Simulation summary

| Crystal | Symmetry | Case | Method | Result | lab value |
|---|---|---|---|---|---|
| ThNCl | No. 129 | - | DFT-PBEsol | GH 46.73 GPa; VRH Young's modulus 120.3 GPa; elastic stiffness constant C11 188.3 GPa; elastic stiffness constant C12 61.12 GPa; elastic stiffness constant C13 63.53 GPa; elastic stiffness constant C33 115.4 GPa | - |
| RbKCl₂ | No. 123 | 3 + 3 superlattice | DFT-PBE | GH 7.99 GPa; VRH Young's modulus 20.91 GPa; isotropic Poisson ratio (VRH) 0.309; aggregate compressional wave velocity VP 3.259 km/s; transverse elastic wave velocity in the polycrystal 1.714 km/s; Debye temperature ΘD from the average sound velocity 184.0 K | K0.5Rb0.5Cl (alloy, rock salt, Fm-3m): shear modulus 8.34 GPa (300 K, Hill average from single-crystal constants, resonance), Poisson's ratio 0.288 (300 K, Hill average from single-crystal constants, resonance), longitudinal speed of sound 3.393 km/s (300 K, Hill average from single-crystal constants, resonance), transverse speed of sound 1.851 km/s (300 K, Hill average from single-crystal constants, resonance), Debye temperature 191 K (300 K, from elastic constants, Hill average from single-crystal constants, resonance) |
| B3 AlP | - | - | GFN1-xTB (tight binding) | GH 37.89 GPa; VRH Young's modulus 96.13 GPa; elastic stiffness constant C11 102.5 GPa; elastic stiffness constant C12 52.64 GPa; elastic stiffness constant C44 50.14 GPa; isotropic Poisson ratio (VRH) 0.269 | - |
| Hf2TiCrN4 | P-3m1 | 1 + 1 superlattice | PET-OMat-S (machine-learned potential) | GH 128.1 GPa; VRH Young's modulus 323.3 GPa; elastic stiffness constant C11 384.4 GPa; elastic stiffness constant C12 89.05 GPa; elastic stiffness constant C13 158.8 GPa; elastic stiffness constant C33 500.2 GPa | - |
| PdIrCo₄Pt₂ | No. 13 | 2 + 2 superlattice | SevenNet-0 (machine-learned potential) | GH 67.02 GPa; VRH Young's modulus 181.3 GPa | - |
| AlInGa2Sb4 | P3m1 | 1 + 1 superlattice | PET-OMat-S (machine-learned potential) | GH 23.38 GPa; VRH Young's modulus 59.15 GPa; elastic stiffness constant C11 74.39 GPa; elastic stiffness constant C12 29.43 GPa; elastic stiffness constant C13 20.35 GPa; elastic stiffness constant C33 88.72 GPa | - |
| Li2SrTaNbO7 | P4/mmm | 2 + 2 superlattice | MACE-MPA-0+D3(BJ) (machine-learned potential) | GH 73.04 GPa; VRH Young's modulus 181.8 GPa; isotropic Poisson ratio (VRH) 0.244; aggregate compressional wave velocity VP 6.212 km/s; transverse elastic wave velocity in the polycrystal 3.612 km/s; Debye temperature ΘD from the average sound velocity 520.5 K | - |
| Pb₂Sn₂S₂TeSe | No. 7 | 2 + 2 superlattice | PET-OMat-S (machine-learned potential) | GH 16.76 GPa; VRH Young's modulus 42.83 GPa | - |